Calculated properties

crystal & space group & case & method & remark & result \\
\hline
isolated slab with 8 metal-atom layers built from bulk ferroelectric Pca21 HfO2 in the (101) orientation & - & 36 Å² surface cell with 1 O chemisorbed on each side in a peroxide configuration, polar along [001] & r²SCAN on r²SCAN+rVV10 geometries & not checked against measurements; includes the effect of the field from its faces' net charge; it may have no barrier to the lower form; only metastable & slab energy in excess of the bulk crystal and free O2 at 0 K, divided by the total area of both surfaces 2.099 J/m^2; ΔE vs. bulk m-phase (P21/c) and free O2 at 0 K 657.8 meV per cation; ΔE_rxn for bare film + O2 → surface peroxide, per O added (negative if exothermic) 0.003 eV \\
aqueous cleavage of the Si-N bond of Si(SiH3)(NH2)2-NHSiH3 (a cluster model of silicon-rich nitride) by HF with H3O⁺ & - & associative reaction path, 1 M etchant as a preformed complex, 3 added explicit waters & PBE0-D3(BJ)/SMD//B3LYP-D4 & this method missed its lab check & ΔG_IM4 relative to the sum of the isolated reactants (adduct, T = 25 °C) -108.9 kJ mol⁻¹; G(TS5, Si–N cleavage) − G(separated reactants) at 25 °C -92.5 kJ mol⁻¹; ΔG_PC relative to isolated reactants (T = 25 °C) -125.8 kJ mol⁻¹ \\
α-Al2O3 & R-3c & C on O's site, charge -1, spin 1/2, about C2 symmetry & DD-PBE0 on HSE06 geometries & - & summed spin population Σρ(Al) 0.10 electrons; summed spin population Σρ(C) 0.74 electrons; summed spin population Σρ(O) 0.16 electrons \\
a-InZnO (In:Zn = 1:3) & - & Zn atom (bonded to 4 O; 3.10 Å from the defect) at an O vacancy holding two H (charge +2; as one H on metal and a hydroxyl; the missing O was bonded to 2 In and 2 Zn; nearest metals Zn at 1.8 Å, Zn at 2.3 Å, In at 2.5 Å, In at 2.6 Å and Zn at 2.8 Å) & HSE06 on r²SCAN geometries & such values missed their lab check; a learned potential made the glass & C_Q(⁶⁷Zn) 17.3 MHz \\
Si-terminated fluorite CoSi2(111) homojunction at an interfacial Cl coverage of 11.4 atoms nm⁻² & - & listed bottom first, close-packed rows parallel across the junction, the two leads twinned & PBEsol + Landauer transport & the same calculation in r2SCAN missed its lab check on sharp joins of pure metals; an idealized interface; tunneling, so only an order of magnitude & area-normalized resistance 196 fΩ m²; mean probability of electron backscattering at the interface 99.4 %; Landauer conductance per unit area 0.005060 ×10¹⁵ S/m² \\
a free-standing (001) film of 7 cation layers cut from rutile (P42/mnm) TiO2 & - & bare & HSE06 on r²SCAN+rVV10 geometries & not checked against measurements & surface formation energy (mean of both faces) 1.59 J/m^2; absolute electrostatic potential energy difference between the vacuum regions on either side of the slab 0.00 eV \\
zinc-blende Ge0.5Si0.5 & - & Se-for-Ge substitution (Se_Ge), ordered structure, +2 charge state, defect concentration 1×10²⁰ cm⁻³, electron-phonon scattering neglected & PBEsol (partly with r²SCAN force constants) + T-matrix and Boltzmann transport & the same calculation in r2SCAN missed its lab check on dopants that give free carriers; from a small supercell, whose images affect the defect strongly; the real, disordered material conducts heat much less well & 200 K lattice thermal conductivity 124 W/m-K; 400 K lattice thermal conductivity 63.9 W/m-K; 600 K lattice thermal conductivity 42.3 W/m-K \\
O at the coherent interface of Ir(111) with Ru(0001) & - & one solute atom per 0.77 nm², matched at 1:1 surface cells, rotated by 0°, Ru strained by 0.5% and 0.5% & DFT (r2SCAN) & not checked against measurements; an idealized interface, with no sites tried inside the Ru & segregation energy at the most stable site, relative to a substitutional site in bulk Ir (negative = favorable segregation) -0.71 eV \\
ZrO2 doped with 12.5% Nb (cation-site basis) in the polar orthorhombic Pca2_1 phase, with 3.12% cation vacancies (cation-site basis) as charge compensation & - & zero pressure, single Zr27Nb4O64 SQS realization, uniform (no nucleation or domain walls) switching through the tetragonal phase & HSE06 on r²SCAN+rVV10 geometries & the tetragonal structure is distorted & theoretical E_gap (at the transition state) 4.50 eV \\
dissociative attachment process e + AlCl2 → Cl⁻ + AlCl in the gas phase & - & - & PBE0-D3(BJ)//ωB97X-D3(BJ) & not checked against measurements & thermochemical threshold at 0 K -0.41 eV \\
β-Si3N4 (0001) slab with 6.0 surface NH2 and 6.0 surface NH per square nanometer & - & etch step (*N)2SiF2 + CH2F2(g) → (*N)SiF3 + *N(CH2F) (CH2F2 breaking the Si-N back bond; once the site has reacted with 1 HF; the site also has a dative bond to *NH2), simulation cell with a 1.50 nm² cross-section parallel to the surface & r²SCAN+rVV10 & not checked against measurements; other bonds change too & minimum ΔE_rxn over the sites sampled (separated reactants → product) -0.50 eV \\
rhombohedral Sb2Te3 & - & Fe-for-Sb substitution (Fe_Sb) & DD-RSH-CAM & this charge state isn't settled & distance between Fe and its nearest neighbor Te in the -1 charge state 2.87 Å; Fe off-site displacement, q = -1 0.12 Å \\